First-principles data

Al2NiCo (space group P4/mmm) by DFT (r2SCAN) → mean net atomic charge of Co from Bader analysis -2.12 e, mean net atomic charge of Ni from Bader analysis -1.77 e, mean net atomic charge of Al from Bader analysis 1.95 e
InMg2Sc3 (space group P-3m1) by DFT (r2SCAN) → mean net atomic charge of Sc from Bader analysis 1.11 e, mean net atomic charge of In from Bader analysis -2.81 e
Cs2AgIrF6 (space group Fm-3m) by DFT (r2SCAN) → mean net atomic charge of Cs from Bader analysis 0.93 e, mean net atomic charge of Ag from Bader analysis 0.84 e, mean net atomic charge of Ir from Bader analysis 1.67 e, mean net atomic charge of F from Bader analysis -0.73 e
GaMn3Cr2 (space group P4/mmm) by DFT (r2SCAN) → mean net atomic charge of Cr from Bader analysis 0.18 e, mean net atomic charge of Mn from Bader analysis 0.05 e, mean net atomic charge of Ga from Bader analysis -0.52 e
Ag3PS3 (space group C2/c) by DFT (r2SCAN) → mean net atomic charge of Ag from Bader analysis 0.41 e, mean net atomic charge of P from Bader analysis 0.92 e, mean net atomic charge of S from Bader analysis -0.71 e
InNb14Ti (space group P4/mmm) by DFT (r2SCAN) → mean net atomic charge of Ti from Bader analysis 0.94 e, mean net atomic charge of Nb from Bader analysis -0.01 e, mean net atomic charge of In from Bader analysis -0.77 e
In6Pt10Pd (space group C2/m) by DFT (r2SCAN) → mean net atomic charge of Pd from Bader analysis -0.32 e, mean net atomic charge of Pt from Bader analysis -0.56 e, mean net atomic charge of In from Bader analysis 0.98 e
Sn2Ag4La3 (space group C2/m) by DFT (r2SCAN) → mean net atomic charge of La from Bader analysis 1.54 e, mean net atomic charge of Ag from Bader analysis -0.69 e, mean net atomic charge of Sn from Bader analysis -0.92 e
Ti3Mn5Ca3Sr5O24 (space group P1) by r2SCAN+U → mean net atomic charge of Sr from Bader analysis 1.61 e, mean net atomic charge of Ca from Bader analysis 1.63 e, mean net atomic charge of Mn from Bader analysis 2.02 e, mean net atomic charge of Ti from Bader analysis 2.37 e, mean net atomic charge of O from Bader analysis -1.26 e
PuBa2RbI8 (space group P2/m) by r2SCAN+U → mean net atomic charge of Rb from Bader analysis 0.84 e, mean net atomic charge of Ba from Bader analysis 1.54 e, mean net atomic charge of Pu from Bader analysis 1.83 e, mean net atomic charge of I from Bader analysis -0.72 e
AlAg2La8 (space group C2/m) by DFT (r2SCAN) → mean net atomic charge of La from Bader analysis 0.68 e, mean net atomic charge of Ag from Bader analysis -1.81 e, mean net atomic charge of Al from Bader analysis -1.82 e
CrPd6Bi (space group P4/mmm) by DFT (r2SCAN) → mean net atomic charge of Cr from Bader analysis 1.01 e, mean net atomic charge of Pd from Bader analysis -0.28 e, mean net atomic charge of Bi from Bader analysis 0.69 e
Y2Si (space group Cmcm) by DFT (r2SCAN) → mean net atomic charge of Y from Bader analysis 1.19 e, mean net atomic charge of Si from Bader analysis -2.37 e
Sr2V3O9H (space group P21/m) by r2SCAN+U → mean net atomic charge of Sr from Bader analysis 1.69 e, mean net atomic charge of V from Bader analysis 2.18 e, mean net atomic charge of O from Bader analysis -1.17 e, mean net atomic charge of H from Bader analysis 0.64 e
Pd8SnP2 (space group C2/m) by DFT (r2SCAN) → mean net atomic charge of Pd from Bader analysis -0.11 e, mean net atomic charge of Sn from Bader analysis 0.76 e, mean net atomic charge of P from Bader analysis 0.06 e
MnPb2TeO6 (space group Fm-3m) by r2SCAN+U → mean net atomic charge of Pb from Bader analysis 1.45 e, mean net atomic charge of Mn from Bader analysis 1.62 e, mean net atomic charge of Te from Bader analysis 3.40 e, mean net atomic charge of O from Bader analysis -1.32 e
Sr3Ag3Ga8 (space group Immm) by DFT (r2SCAN) → mean net atomic charge of Sr from Bader analysis 1.34 e, mean net atomic charge of Ag from Bader analysis -0.39 e, mean net atomic charge of Ga from Bader analysis -0.35 e
In4Pd2LaSr (space group Amm2) by DFT (r2SCAN) → mean net atomic charge of Sr from Bader analysis 1.34 e, mean net atomic charge of La from Bader analysis 1.44 e, mean net atomic charge of Pd from Bader analysis -1.09 e, mean net atomic charge of In from Bader analysis -0.15 e
Na2KCsI4 (space group P2/m) by r2SCAN+rVV10 → mean net atomic charge of Cs from Bader analysis 0.79 e, mean net atomic charge of K from Bader analysis 0.83 e, mean net atomic charge of Na from Bader analysis 0.87 e, mean net atomic charge of I from Bader analysis -0.84 e
Fr2NaPuAt6 (space group Fm-3m) by r2SCAN+rVV10 → mean net atomic charge of Fr from Bader analysis 0.85 e, mean net atomic charge of Na from Bader analysis 0.85 e, mean net atomic charge of Pu from Bader analysis 1.67 e, mean net atomic charge of At from Bader analysis -0.70 e
Pd6CaAs4 (space group P-6m2) by DFT (r2SCAN) → mean net atomic charge of Ca from Bader analysis 1.42 e, mean net atomic charge of Pd from Bader analysis -0.14 e, mean net atomic charge of As from Bader analysis -0.15 e
PdTa2S5 (space group C2/m) by DFT (r2SCAN) → mean net atomic charge of Pd from Bader analysis 0.30 e, mean net atomic charge of Ta from Bader analysis 1.91 e, mean net atomic charge of S from Bader analysis -0.82 e
C10H12La2O16 (space group P21/c) by r2SCAN+rVV10 → mean net atomic charge of La from Bader analysis 2.34 e, mean net atomic charge of H from Bader analysis 0.27 e, mean net atomic charge of C from Bader analysis 1.23 e, mean net atomic charge of O from Bader analysis -1.27 e
Pd2La2Si (space group Immm) by DFT (r2SCAN) → mean net atomic charge of La from Bader analysis 1.41 e, mean net atomic charge of Pd from Bader analysis -0.99 e, mean net atomic charge of Si from Bader analysis -0.83 e